Calculated properties

Q: What does HSE06 + one-dimensional multiphonon theory give for O-site S in MgO (magnesium monoxide) (M$_{tot}$ = 0 μ_B at q = +4, M$_{tot}$ = 1 μ_B at q = +3) (remark: one charge is never the lowest (negative U); an unsure charge correction; the carrier changes its orbital on the way; one vibration describes it poorly; from an extrapolated curve; other routes probably dominate; such values missed their lab check badly, and real capture can be far faster)?
A: The direct multiphonon capture cross-section at 300 K (electron capture at charge +4) is 7.3e-21 cm², the direct multiphonon capture cross-section at 150 K (electron capture at charge +4) is 1.8e-21 cm², the direct multiphonon capture cross-section at 450 K (electron capture at charge +4) is 5.4e-20 cm², the direct multiphonon capture coefficient at 300 K (electron capture at charge +4) is 1.4e-13 cm³/s and the activation energy of the capture cross-section near 300 K (electron capture at charge +4) is 0.10 eV.

Q: What does r²SCAN+rVV10 give for o-HfO$_{2}$:Zr (Pca2₁, 50% of cations) with the dopants filling successive neighbouring cation planes stacked along [100] (σ = 0, Hf$_{16}$Zr$_{16}$O$_{64}$ simulation cell, monodomain, direction 1 = longest axis, direction 3 = +P defined from the fluorite structure) (remark: not checked against measurements)?
A: The piezoelectric constant e33 is -1.53 C/m², the piezoelectric constant e31 is -1.60 C/m², the piezoelectric constant e32 is -1.67 C/m², the piezoelectric constant e15 is -0.24 C/m² and the piezoelectric constant e24 is 0.68 C/m².

Q: What does rev-vdW-DF2 give for the splitting of surface-bound PH into adsorbed hydrogen and phosphorus atoms on Al/Rh-terminated RhAl(110)?
A: The P-H distance in the transition state (breaking bond) is 1.99 Å, the magnitude of the transition state's imaginary frequency (rigid slab) is 438 cm-1, the net Bader charge on the adsorbate in the transition state is -0.55 e and the zero-point correction to the forward barrier is -0.07 eV.

Q: What does rev-vdW-DF2 give for the surface reaction CH$_{3}$CH$_{2}$C(O)CHCHCHCH_ads → CH$_{3}$CH$_{2}$C(O)CHCHCCH_ads + H_ads on single-crystal Mo(110) (remark: this method missed its lab check)?
A: The activation barrier from the adsorbed reactant is 0.34 eV.

Task: estimate the r²SCAN+rVV10 result for a pseudomorphic Rh film on V(100).
Answer: biaxial misfit strain (positive if stretched) (against its own fcc (100)) 11.1 % and biaxial misfit strain (positive if stretched) (against bcc (100) at the same volume per atom) -1.0 %

Task: estimate the r²SCAN result for an O atom (bonded to 1 In, 1 Ga and 1 Zn; 3.85 Å from the defect) at an O vacancy holding two H (charge +2; as one H on metal and a hydroxyl; the missing O was bonded to 3 In and 1 Zn; nearest metals Zn at 1.7 Å, In at 2.2 Å, In at 2.3 Å, In at 2.5 Å and Zn at 3.0 Å) in a-InGaZnO$_{4}$ (remark: such values missed their lab check; a learned potential made the glass).
Answer: quadrupole coupling C_Q of ¹⁷O 4.23 MHz and field-gradient asymmetry η 0.57

Task: estimate the optB88-vdW//r²SCAN+rVV10 result for the reaction SiH(NMe2)3 → Si(NMe2)3* + H* (SiH(NMe2)3 = tris(dimethylamino)silane) at a full inhibitor layer of aniline (bound by aniline → C6H6N* + ½ H2; 1.9 per nm²) on clean Ru(0001) (A = 1.57 nm² per cell) (remark: not checked against measurements).
Answer: reaction energy (from the separated reactants to the adsorbed products) -0.88 eV

Q: What does r²SCAN+rVV10 give for the reaction Ru(EtCp)2 → C14H17Ru* + H* (by C-H scission, on the surface's metal atoms; Ru(EtCp)2 = bis(ethylcyclopentadienyl)ruthenium) at a full inhibitor layer of acetic acid (bound by AcOH → C2H3O2* + ½ H2; 5.6 per nm²) on bare TiN(100) (1.78 nm² cell) (remark: not checked against measurements; from a constrained structure, not a true saddle)?
A: The transition-state energy (relative to the separated reactants) is 2.70 eV, the activation barrier (from the adsorbed state) is 3.32 eV and the shift of the transition-state energy by the inhibitor (inhibited less uninhibited surface, each at its best site) is 2.38 eV.

Task: estimate the transition-state theory on ωB97M-V//r²SCAN+rVV10 result for pentakis(dimethylamido)tantalum adsorbed on a full inhibitor layer of bis(dimethylamino)dimethylsilane (bound by SiMe2(NMe2)2 + H* → SiC4H12N* + C2H7N; 0.7 per nm²) on SiOCH model surface of methylated a-SiO$_{2}$ (2.8 Si-CH$_{3}$/nm², 1.4 OH/nm²) (1.45 nm² supercell, gas pressure 10 Pa) (remark: not checked against measurements; one patch of a glass that a learned potential made; the slab may have a lower form; with estimated vibrations).
Answer: log10 of the equilibrium fractional coverage by the intact molecule, ignoring reactions (250 °C) -8.5

Task: estimate the scalar-relativistic r²SCAN result for a single gas-phase pair of neutral Ar and Mn atoms (most stable electronic state found).
Answer: energy of the next electron configuration found above the lowest (1.3 Å apart) 0.30 eV, energy of the next electron configuration found above the lowest (1.4 Å apart) 0.16 eV, energy of the next electron configuration found above the lowest (1.5 Å apart) 0.03 eV, energy of the next electron configuration found above the lowest (1.6 Å apart) 0.40 eV, energy of the next electron configuration found above the lowest (1.8 Å apart) 0.89 eV and energy of the next electron configuration found above the lowest (2 Å apart) 0.89 eV

Task: estimate the r²SCAN+rVV10 result for a free-standing (110) film of 5 cation layers cut from polar orthorhombic (Pmn21) HfO2 (indexed on a 3.4 × 5.1 × 3.8 Å cell, bare) (remark: not checked against measurements).
Answer: effective coordination number in cation layer 1 (counted from the surface, mean of both faces) 5.65, effective coordination number in cation layer 2 (counted from the surface, mean of both faces) 6.7 and effective coordination number in cation layer 3 (counted from the surface, mean of both faces) 6.7

Q: What does a mean-field microkinetic model on r²SCAN+rVV10//rev-vdW-DF2 (worse than guessing on published processes) give for the Rh(CH$_{2}$CHCH$_{2}$)(CO)$_{2}$/SiH$_{2}$I$_{2}$ thermal ALD process for RhSi on Si-terminated RhSi(011) (MnP type, b < a < c setting) (doses: 10 Pa for 2 s then 100 Pa for 10 s, with 5 s purges) (remark: this model missed its lab check; growth from the precursor alone may be false; the model has no sink for the precursor's carbon, so any that stays limits growth; self-limited growth)?
A: The net Rh growth per cycle (300 °C) is 6.0 atoms/nm² and the net Si growth per cycle (300 °C) is 8.0 atoms/nm².

Task: estimate the r²SCAN+rVV10 result for the silicon (111) surface, fully hydrogen-terminated with one H per top Si atom, after adsorbing 5.2 HF per nm² (surface area of 1.15 nm² per cell) (remark: a rebuilt layer, which a real surface needn't reach; from a provisional projection).
Answer: mean F-Si ICOHP (added F bonded to 1 Si) -8.47 eV and mean F-Si bond order ICOBI (added F bonded to 1 Si) 0.68

Q: What does ωB97X-D3(BJ) give for the gas-phase ligand exchange Ru(C2H5)Cp(CO)2 + SiH2Cl2 → RuCpCl(CO)2 + SiH2ClCH2CH3?
A: The Ru-Cl distance (new bond in the first product) is 2.37 Å, the Ru-Cl Mayer bond order (new bond in the first product) is 0.89, the Hirshfeld charge on the Ru in the first product is 0.33 e, the Si-C distance (new bond in the second product) is 1.86 Å, the Si-C Mayer bond order (new bond in the second product) is 1.08 and the Hirshfeld charge on the Si in the second product is 0.34 e.

Task: estimate the r²SCAN result for O-substituted wurtzite Al$_{0.83}$Sc$_{0.17}$N (anion-site fraction 12.5%) with compensating cation vacancies (cation-site fraction 4.17%) (fully relaxed, single Al$_{38}$Sc$_{8}$N$_{42}$O$_{6}$ SQS).
Answer: longitudinal sound speed along c at open circuit 9.48 km/s

Q: What does r²SCAN with HSE06 band edges give for N-site S in YAl$_{3}$N$_{4}$ (space group #8) (atomically ordered alloy, substitution at the 2a Wyckoff site, 4 neighbouring Al atoms, average site–Al distance 2.02 Å, atoms exchanged with the pure elements) (remark: not converged with the cell's size; not checked against measurements)?
A: The formation energy with Fermi level in mid gap is -1.18 eV and the most stable charge with Fermi level in mid gap is 1 e.